DFT results

In the lab, unstrained PtS2 (P-3m1) shows a band gap of 0.95 eV (layer-type structure). v2-sregTM predicts that platinum disulfide in P6₃mc, No. 186 (biaxial ε∥ = -0.8%, (0001) plane) has a calculated energy band gap of 1.05 eV.
optB86b-vdW predicts that CaFePtSi₂ in I4̄m2, No. 119 has a calculated energy band gap of 0.00 eV.
HSE06 predicts that Zr4Ti4SiGe3 in I4mm has a calculated energy band gap of 0.00 eV.
HSEsol gives BiSbAs₂ in R3m, No. 160 (under uniaxial strain of -0.5% in the [11̄00] direction) a calculated energy band gap of 0.00 eV.
In experiments on unstrained ZnSe (F-43m), the band gap is 2.67 eV (300 K, direct). PBE0-1/3 gives zinc selenide (under uniaxial strain of -3% in the [001] direction) a calculated energy band gap of 3.62 eV.
DD-RSH-CAM predicts that Sc₂Hf₂O₅Se₂ in I4/mmm, No. 139 has a calculated energy band gap of 2.81 eV.
r²SCANh predicts that tetragonal lead titanate (biaxial ε∥ = +4.5%, (110) plane) has a calculated energy band gap of 2.84 eV.
BEEF-vdW predicts that Ba₂Ag₃Ga in Pmm2, No. 25 has a calculated energy band gap of 0.00 eV.
HSE06 gives VGeW in I4mm, No. 107 a calculated energy band gap of 0.00 eV.
HSE06 predicts that Pb₂LaNbO₆ in I4/m, No. 87 (in the unit cell of Ba₂LaNbO₆) has a calculated energy band gap of 2.65 eV.
CAM-B3LYP predicts that In5Al2Sb7 in R3m has a calculated energy band gap of 2.82 eV.
DD-r²SCANH predicts that NaCd2GaS4 in I-42m has a calculated energy band gap of 3.46 eV.
HSE06 gives Ba2AgCu in R3m (-3% biaxial strain in the (11-20) plane, other dimensions held) a calculated energy band gap of 0.00 eV.
HSE06 gives ordered Sn₀.₂Si₀.₃Ge₀.₅ in R3m, No. 160 ([0001], [11̄00] shear strain component = +0.75%) a calculated energy band gap of 0.37 eV.
vdW-DF-cx gives MgCrO4 in Cmcm a calculated energy band gap of 2.37 eV.
mBJ predicts that YIn₂AlN₄ in I4̄, No. 82 (in the unit cell of ScIn₂AlN₄) has a calculated energy band gap of 2.40 eV.
DD-r²SCANH predicts that Zn₂GeSe₄ in I4̄2m, No. 121 has a calculated energy band gap of 2.84 eV.
HISS predicts that TiMoS₂Te₂ in P3m1, No. 156 has a calculated energy band gap of 0.43 eV.
LDA gives NaLiSrBr₄ in Cm, No. 8 (external pressure of 4 GPa) a calculated energy band gap of 4.05 eV.
PBEsol predicts that Ca2RuIrGaSi in Pmm2 (+4.5% shear strain between [010] and [100]) has a calculated energy band gap of 0.00 eV.
LDA gives Sc₅Al₂N₇ in R3̄m, No. 166 a calculated energy band gap of 0.16 eV.
HSE06 gives ordered In₀.₈Al₀.₂N in Imm2, No. 44 a calculated energy band gap of 1.08 eV.
HSE06+D3 predicts that SrSeS in Cmcm, No. 63 (in the unit cell of BaSeS) has a calculated energy band gap of 1.95 eV.
HSE06 gives SrClBr in R3̄m, No. 166 (biaxial ε∥ = -1%, (112̄0) plane) a calculated energy band gap of 5.87 eV.